DFT results

Hf2CoNi3Si4 in C222 / rSCAN / average DOS within approximately ±0.2 eV of the Fermi level 0.411 states/eV per atom / electron spin polarization in an energy window around E_F 7.09 % / largest atomic spin magnetic moment 1.098 μ_B
ordered GaP0.75As0.25 in Amm2, at a pressure of 1.5 GPa / HSEsol / theoretical band gap 1.96 eV; vs experiment: GaP0.75As0.25 (alloy, F-43m): band gap 2.12 eV (300 K, indirect, single-crystal epitaxial film, optical measurement)
Ge2BiGaTe5 in R3m / DFT-LDA / cell volume per atom 27.6 Å^3/atom
WAg in Cmme / EAM (force field) / cell volume per atom 17.0 Å^3/atom